Calculated properties

K2NaInSb2 [Cmce], (130) surface, ending in K over Sb, K, NaIn, Sb, K and Sb, from the bulk band edges; HSE; electron affinity 1.76 eV